Calculated properties

Compound; Symmetry; System; Theory; Remark; Result
gas-phase reaction SeH(OSiMe3) → Se + SiMe3(OH); -; -; transition-state theory on ωB97M-V//PBE0-D3(BJ); "not checked against measurements; the products need a change of spin"; "log10 of the high-pressure rate constant in s⁻¹ (200 °C) -6.2; log10 of the high-pressure rate constant in s⁻¹ (300 °C) -2.8; log10 of the high-pressure rate constant in s⁻¹ (400 °C) -0.5"
L12 ZrIr3; Pm-3m; r2SCAN structure; HSE06 + Boltzmann transport with a constant mean free path; not checked against measurements; "transverse orbital magnetoresistance Δρ/ρ (averaged over three axes, with field times mean free path at 100 T nm) 0.47 %; transverse orbital magnetoresistance Δρ/ρ (averaged over three axes, with field times mean free path at 1000 T nm) 20 %; longitudinal orbital magnetoresistance Δρ/ρ (averaged over three axes, with field times mean free path at 100 T nm) 0.21 %; longitudinal orbital magnetoresistance Δρ/ρ (averaged over three axes, with field times mean free path at 1000 T nm) 5.1 %"